DFT results

r²SCAN+rVV10 run on NaTbSnCl6 (space group P-31c) finished: effective mass of electrons = 1.30 m₀
r2SCAN run on Gd3ScO6 (space group Cmc21) finished: effective mass of electrons = 4.30 m₀
r²SCAN+rVV10 run on Cs2TiCl2F4 (space group C2/m) finished: effective mass of electrons = 32.00 m₀
r²SCAN+U run on Ba2La2Mn4O11 (space group Cmmm) finished: effective mass of electrons = 0.64 m₀
r²SCAN+rVV10 run on SnAuCsSe3 (space group C2/m) finished: effective mass of electrons = 0.46 m₀
r²SCAN+U+rVV10 run on VHgSbCl6 (space group P312) finished: effective mass of electrons = 6.10 m₀
r2SCAN run on TaGa3Ca3Si2O14 (space group P321) finished: effective mass of electrons = 0.85 m₀
r²SCAN+rVV10 run on C11H10N4O3S2 (space group P-1) finished: effective mass of electrons = 8.20 m₀
r²SCAN+U run on FePtInO6 (space group P42nm) finished: effective mass of electrons = 2.60 m₀
r²SCAN+rVV10 run on ThPuCl6 (space group R-3) finished: effective mass of electrons = 14.00 m₀
r2SCAN run on ZrSrO3 (space group Cmcm) finished: effective mass of electrons = 0.64 m₀
r²SCAN+rVV10 run on PbO2Br2 (space group C2/m) finished: effective mass of electrons = 22.00 m₀
r2SCAN run on Ba2H3I (space group P-3m1) finished: effective mass of electrons = 0.50 m₀
r²SCAN+rVV10 run on SnCdAg2Br6 (space group R3) finished: effective mass of electrons = 1.00 m₀
r²SCAN+rVV10 run on Na2FeSnS4 (space group I-4) finished: effective mass of electrons = 5.80 m₀
r2SCAN run on In3PO4 (space group P63) finished: effective mass of electrons = 0.50 m₀
r2SCAN run on TbNaP2S6 (space group P-1) finished: effective mass of electrons = 1.10 m₀
r²SCAN+rVV10 run on InBiBa2Se5 (space group Cmc21) finished: effective mass of electrons = 0.25 m₀
r²SCAN+rVV10 run on Ca5SrSe6 (space group C2/m) finished: effective mass of electrons = 0.40 m₀
r2SCAN run on InLaOSe2 (space group Aem2) finished: effective mass of electrons = 1.10 m₀
r²SCAN+rVV10 run on alpha-ZrNCl (space group Pmmn) finished: effective mass of electrons = 0.57 m₀
r²SCAN+rVV10 run on francisite-type BiCu3O8Se2Br finished: effective mass of electrons = 1.90 m₀
r2SCAN run on Li2LaPuO2Se2 (space group P4mm) finished: effective mass of electrons = 6.50 m₀
r2SCAN run on SmPN3 (space group C2/c) finished: effective mass of electrons = 1.10 m₀